Task: estimate the DFT (PBEsol) result for rhombohedral Zr₂Pt₂GeSi (R3m, No. 160).
Answer: bulk modulus 164 GPa

Task: estimate the MACE-MPA-0 (machine-learned potential) result for tetragonal LiAgGa₂Se₄ (I-4, No. 82).
Answer: bulk modulus 38 GPa

Q: What does hybrid DFT (HSE06) give for TaAgZnIn (P4mm)?
A: The bulk modulus is 118 GPa.

Q: What does DFT (PBEsol) give for rhombohedral ZnCrO₃ (R-3, No. 148)?
A: The bulk modulus is 189 GPa.

Task: estimate the PET-OMAD-S (machine-learned potential) result for monoclinic Cd₇S₂Se₂Te₃ (C2/m, No. 12).
Answer: bulk modulus 60 GPa

Q: What does DFT (PBEsol) give for NbIr2Cu (I4/mmm)?
A: The bulk modulus is 282 GPa.

Q: What does PET-OMat-S (machine-learned potential) give for trigonal In₅AlP₄As₂ (P3m1, No. 156)?
A: The bulk modulus is 57 GPa.

Task: estimate the SevenNet-0 (machine-learned potential) result for rhombohedral CdB₂GeO₆ (R-3, No. 148).
Answer: bulk modulus 135 GPa

Task: estimate the MACE-MPA-0 (machine-learned potential) result for monoclinic sodium metaborate (Cc, No. 9).
Answer: bulk modulus 44 GPa

Q: What does PET-OMat-S (machine-learned potential) give for triclinic Ba₂Sr₂Ti₂Te₃Se₅ (P1, No. 1)?
A: The bulk modulus is 21 GPa.

Q: What does DFT (PBEsol) give for BaAgAl (P4/nmm)?
A: The bulk modulus is 28 GPa.

Task: estimate the DFT (PBEsol) result for Nb6PtAl (Pm-3).
Answer: bulk modulus 196 GPa

Q: What does hybrid DFT (HSE06) give for hexagonal SrPt₃Cu₂ (P6/mmm, No. 191)?
A: The bulk modulus is 138 GPa.

Q: What does DFT (PBEsol) give for orthorhombic Sr₃TaN₃ (Cmcm, No. 63)?
A: The bulk modulus is 74 GPa.

Q: What does PET-OMat-S (machine-learned potential) give for trigonal Cs₃LiMoWO₈ (P3m1, No. 156)?
A: The bulk modulus is 17 GPa.

Task: estimate the MACE-MPA-0 (machine-learned potential) result for monoclinic LaZn₂Ge₂ (C2/m, No. 12).
Answer: bulk modulus 71 GPa

Q: What does SevenNet-0 (machine-learned potential) give for hexagonal yttrium fluoroselenide (P6₃mc, No. 186)?
A: The bulk modulus is 57 GPa.

Q: What does PET-MAD-S 1.6 (machine-learned potential) give for orthorhombic Ra₂Be₄AsP₃ (Amm2, No. 38)?
A: The bulk modulus is 60 GPa.

Task: estimate the DFT (PBEsol) result for monoclinic SrCuBiTe₃ (P2₁/m, No. 11).
Answer: bulk modulus 35 GPa

Q: What does DFT (PBEsol) give for orthorhombic Ta₃Co₂Rh₃ (Cmmm, No. 65)?
A: The bulk modulus is 255 GPa.

Task: estimate the DFT (PBEsol) result for orthorhombic Cd₂AlNO₂ (Cmc2₁, No. 36).
Answer: bulk modulus 131 GPa

Task: estimate the rVV10 result for trigonal Sn₃S₄Te₂ (P-3m1, No. 164).
Answer: bulk modulus 31 GPa

Task: estimate the DFT (PBEsol) result for tetragonal WRu₂In (P4/mmm, No. 123).
Answer: bulk modulus 216 GPa

Task: estimate the hybrid DFT (HSE06) result for orthorhombic Ba₂Ag₂SO₃ (Fmmm, No. 69).
Answer: bulk modulus 74 GPa